r2SCAN on HSE06 geometries gives a Hf–Hf defect pair (Hf(Al)–Hf(Al)) in aluminum nitride (AlN) (charge -1, spin 1/2, about Cs symmetry, nucleus: Al with 4 N at 1.77 to 1.90 Å, 3.32 Å from the atom with the most spin) a ²⁷Al C_Q of -4.84 MHz and an atomic spin population (Voronoi partitioning) of 0.011 electrons. HSE06 predicts that C on Al's site next to La on Al's site in alpha-Al2O3 (R-3c) (charge +2, spin 1/2, about C1 symmetry, nucleus: Al with 6 O at 1.84 to 1.97 Å, 3.75 Å from the atom with the most spin) (remark: the sign means little, as η is near 1) has a ²⁷Al C_Q of -1.71 MHz and a nuclear quadrupole coupling asymmetry η of 0.92.